diffusion of the Al interstitial or interstitialcy along the Σ19 (331)[1-10] symmetric tilt grain boundary in diamond-cubic Si (Q = +1) was studied in GGA-PBEsol (remark: not checked against measurements; no finite-size charge correction; not relaxed in its magnetic state), where its minimum migration barrier over directions, relative to the bulk value equals -0.50 eV. Within r²SCAN, diffusion of the Co self-interstitial along the Σ3 (112)[1-10] symmetric tilt grain boundary in fluorite CoSi2 (remark: not checked against measurements; a path might leave an antisite behind; not relaxed in its magnetic state) is found to have a minimum migration barrier over directions, relative to the bulk value of -0.86 eV and a migration barrier in the easiest direction minus the bulk's, plus the segregation energy of -1.13 eV. Within GGA-PBEsol, diffusion of the Si self-interstitial along the Σ5 (210)[001] symmetric tilt grain boundary in fluorite NiSi2 (remark: not checked against measurements; the defect's lowest form includes an antisite, and might come apart) is found to have a minimum migration barrier over directions, relative to the bulk value of -0.43 eV and a migration barrier in the easiest direction minus the bulk's, plus the segregation energy of -4.03 eV. diffusion of the Al self-interstitial along the coincidence interface of RuAl(110) with Ti-terminated TiN(111) (near-coincidence 13:21 cell, rotated through 11.3°, TiN layer under 1.7% and -1.2% in-plane strain) was studied in GGA-PBEsol (remark: the same calculation in r2SCAN missed its lab check; an idealized interface; the defect's lowest form includes an antisite, and might come apart; may depend on the cell's width; a path might leave an antisite behind), where its minimum migration barrier over directions, relative to the bulk value equals 0.74 eV and its migration barrier in the easiest direction minus the bulk's, plus the segregation energy equals -1.22 eV. diffusion of the Al vacancy along the coincidence interface of RuAl(110) with Si-terminated 3C-SiC(111) (near-coincidence 13:20 cell, rotated through 16.1°, SiC layer under 0.8% and -1.3% in-plane strain) was studied in GGA-PBEsol (remark: the same calculation in r2SCAN missed its lab check; an idealized interface; not relaxed in its magnetic state), where its minimum migration barrier over directions, relative to the bulk value equals 0.11 eV and its migration barrier in the easiest direction minus the bulk's, plus the segregation energy equals -1.37 eV. diffusion of the Si self-interstitial along the metastable form of the coincidence interface of Si-terminated NiSi2(111) with N-terminated TiN(111) (near-coincidence 7:12 cell, rotated through 10.9°, TiN layer under -2.8% and -2.8% in-plane strain) was studied in r²SCAN (remark: this method missed its lab check; an idealized interface; a path might leave an antisite behind; the defect's lowest form includes an antisite, and might come apart; the clean interface may be only metastable), where its minimum migration barrier over directions, relative to the bulk value equals 0.28 eV and its migration barrier in the easiest direction minus the bulk's, plus the segregation energy equals -3.88 eV. Within r²SCAN, in-plane diffusion of the Al self-interstitial at the Σ5 (210)[001] symmetric tilt GB of CsCl-type RuAl (remark: not checked against measurements; the defect's lowest form includes an antisite, and might come apart; a path might leave an antisite behind) is found to have a minimum migration barrier over directions, relative to the bulk value of 0.63 eV and a migration barrier in the easiest direction minus the bulk's, plus the segregation energy of -2.64 eV. Within r²SCAN, diffusion of the Sc self-interstitial along the coincidence interface of Al3Sc(111) with Ti-terminated TiN(111) (matched at 1:4 surface cells, rotated by 0°, TiN strained by -3.4% and -3.4%) (remark: this method missed its lab check; an idealized interface; a path might leave an antisite behind; may depend on the cell's width; the defect's lowest form includes an antisite, and might come apart) is found to have a minimum migration barrier over directions, relative to the bulk value of 0.12 eV and a migration barrier in the easiest direction minus the bulk's, plus the segregation energy of -0.35 eV.